Simulation summary

Formula, Theory, Calculated Eg (incl. any SOC shift) − STH level depth [eV]
α-SrSiO3, "derived from HSE06, and from the study of self-trapping (r²SCAN, with the carrier's self-interaction removed), with any spin-orbit correction", 4.04